Computed values

crystal	symmetry	method	result
SrAlON	Pca21, orthorhombic	r2SCAN	nearest neighbours (Al–N) 1.86 Å; nearest neighbours (Al–O) 1.86 Å; nearest neighbours (Sr–O) 2.48 Å
BaCm2Si2S8	Cc	r2SCAN	nearest neighbours (Si–S) 2.10 Å; nearest neighbours (Cm–S) 2.76 Å; nearest neighbours (Ba–S) 3.06 Å
HfTiCu2Ge4	P4mm, tetragonal	r2SCAN	nearest neighbours (Cu–Ge) 2.46 Å; nearest neighbours (Ge–Ge) 2.63 Å; nearest neighbours (Ti–Ge) 2.72 Å; nearest neighbours (Hf–Ge) 2.76 Å
Sr2Mg5As3N2	I4/mmm, tetragonal	r2SCAN	nearest neighbours (Mg–N) 2.06 Å; nearest neighbours (Sr–N) 2.66 Å; nearest neighbours (Mg–As) 2.93 Å
MgMo2O2(PO4)2	P1, triclinic	r²SCAN+U	nearest neighbours (P–O) 1.51 Å; nearest neighbours (Mo–O) 1.77 Å; nearest neighbours (Mg–O) 1.95 Å
MgAu6Zn2	P-3m1, trigonal	r2SCAN	nearest neighbours (Mg–Au) 2.67 Å; nearest neighbours (Au–Zn) 2.73 Å
AcPaMo2O8	I-4, tetragonal	r²SCAN+U	nearest neighbours (Mo–O) 1.95 Å; nearest neighbours (Pa–O) 2.30 Å; nearest neighbours (Ac–O) 2.49 Å
CaScPt2Al	I-4m2, tetragonal	r2SCAN	nearest neighbours (Pt–Al) 2.62 Å; nearest neighbours (Sc–Pt) 2.62 Å; nearest neighbours (Ca–Pt) 3.25 Å
K4P21I	Cmcm, orthorhombic	r²SCAN+rVV10	nearest neighbours (P–P) 2.14 Å; nearest neighbours (K–P) 3.18 Å; nearest neighbours (K–I) 3.61 Å
LaCoP	P63/mmc	r2SCAN	nearest neighbours (Co–P) 2.28 Å; nearest neighbours (La–Co) 3.12 Å
Ag4RhF7	F-43m, cubic	r2SCAN	nearest neighbours (Rh–F) 1.99 Å; nearest neighbours (Ag–F) 2.30 Å
C9H19B10N	P-1, triclinic	r²SCAN+rVV10	nearest neighbours (H–N) 1.02 Å; nearest neighbours (C–H) 1.08 Å; nearest neighbours (H–B) 1.18 Å; nearest neighbours (C–C) 1.39 Å